| Formula | Symmetry | Case | Theory | Remark | Result |
|---|---|---|---|---|---|
| LaZr2Ga2 | Fmmm, No. 69 | - | hybrid DFT (HSE06) | - | N(E) within ~0.4 eV of EF 0.898 states/eV per atom |
| ordered Ta0.5Nb0.5N | Amm2, No. 38 | - | BEEF-vdW | - | N(E) within ~0.4 eV of EF 0.199 states/eV per atom; mixing energy relative to NbN and TaN in the P63/mmc structure -6.064 meV atom⁻¹ |
| VRuPtAu | Pmmm, No. 47 | - | AM05 | - | N(E) within ~0.4 eV of EF 1.023 states/eV per atom; spin polarisation in the vicinity of the Fermi level 40.96 %; maximum local spin moment 0.869 μB |
| Ta3Mo3Pt2 | R32, No. 155 | - | optB86b-vdW | - | N(E) within ~0.4 eV of EF 1.018 states/eV per atom |
| Zr3AlCN | P-3m1, No. 164 | - | SCAN+rVV10 | - | N(E) within ~0.4 eV of EF 0.368 states/eV per atom |
| Ag2Au4In | Cm, No. 8 | - | vdW-DF2 | - | N(E) within ~0.4 eV of EF 0.321 states/eV per atom |
| Y6In3PN2 | C2/m, No. 12 | - | HSE12s | - | N(E) within ~0.4 eV of EF 0.367 states/eV per atom |
| WPtMo2S8 | P-6m2, No. 187 | - | HSE06+D3(BJ) | - | N(E) within ~0.4 eV of EF 0.170 states/eV per atom |
| Zr4AgIn | P2/m, No. 10 | - | HISS | - | N(E) within ~0.4 eV of EF 0.578 states/eV per atom |
| NbMoW2 | P4/mmm | - | hybrid DFT (HSE06) | - | N(E) within ~0.4 eV of EF 0.320 states/eV per atom; largest normal-mode wavenumber at the simulation cell's Brillouin-zone center 278.3 cm⁻¹; mixing energy relative to NbW3 and NbMo3 in the P4/mmm structure 17.81 meV atom⁻¹ |
| Ti2W4CN5 | P3m1, No. 156 | - | rev-vdW-DF2 | - | N(E) within ~0.4 eV of EF 0.437 states/eV per atom |
| BaNbP2O8 | C2/m, No. 12 | +0.75% axial strain in the [100] direction | r²SCAN+rVV10 | doubtful: a missing or small moment may come from starting with too little spin, or none | N(E) within ~0.4 eV of EF 0.436 states/eV per atom |